First-principles data

GW (G0W0@PBE) run on TiSi3C4 in P3m1, -4.5% uniaxial strain along [11-20] finished: theoretical VBM–CBM gap = 1.58 eV
MACE-MPA-0+D3(BJ) (machine-learned potential) run on AgLiCl2 in P4/mmm, #123 finished: elastic stiffness c44 = 10.78 GPa, VRH Poisson's ratio = 0.359, polycrystalline P-wave velocity = 3.786 km/s, aggregate shear-wave velocity V_S = 1.777 km/s, Debye characteristic temperature from elastic data = 221.2 K
GFN1-xTB (tight binding) run on Ag6MgCl8 in Fm-3m, #225, (110)-plane biaxial strain: +1.6% finished: E_strain = 1.970 meV per atom, mean in-plane stress σ_∥ (positive = tensile) = 0.889 GPa
PBE run on Hf2Ti3C2N3 in R3m, #160, (0001)-plane biaxial strain: +2.4% finished: strain along the (0001) plane normal = -1.270 %
B3PW91 run on ordered W0.5Mo0.5SeTe in P-6m2, #187, (0001)-plane biaxial strain: +0.75% (remark: doubtful: the step to a band edge, which was taken from another method's bands, may not hold here) finished: theoretical VBM–CBM gap = 1.06 eV
AM05 run on Rh in Fm-3m, #225 finished: density of states within about 0.2 eV of the Fermi energy = 1.277 states/eV per atom, mean Fermi speed = 6.212 10⁵ m/s
PBE run on Co2PdMn in P4mm, #99 finished: volume = 12.7 Å³/atom
PBE+D3(BJ)+SOC run on Au in I4/mmm, #139 (remark: doubtful: it includes the strain energy of another functional's geometry) finished: energy relative to fcc = 16.89 meV per atom
TPSS run on TaGaO4 in P3121, #152 (remark: doubtful: it includes the strain energy of another functional's geometry) finished: enthalpy of formation = -2.32 eV per atom
PBE run on Ga6AlN7 in C2/m, -0.5% biaxial strain in the (100) plane (remark: doubtful) finished: orientationally averaged effective hole mass (harmonic average) = 0.728 mₑ
PBEsol run on ZrSiGe2 in Cm, #8 finished: enthalpy of formation = -0.18 eV per atom
RPBE run on Mn2AsCl in P4mm, #99 finished: largest single-site spin moment (m_max) = 3.459 μ_B
rSCAN run on CoRh in P-6m2, #187 (remark: doubtful: it includes the strain energy of another functional's geometry) finished: enthalpy of formation = 0.01 eV per atom
rev-vdW-DF2 run on W3MoS2Se6 in P3m1, +1.2% uniaxial strain along [11-20] (remark: doubtful) finished: electron band mass = 0.55 mₑ
PBEsol run on VBiSe4 in Cmmm, #65 finished: crystal density = 6.182 g/cm³, average nearest-neighbor distance = 2.512 Å, unit-cell edge length a = 8.736 Å, b = 8.848 Å, unit-cell parameter c = 4.002 Å, average nearest-neighbor distance at the 6-coordinate V site = 2.468 Å
PBEsol run on Au2Ba3 in R-3, #148 finished: density of states within about 0.4 eV of the Fermi energy = 0.848 states/eV per atom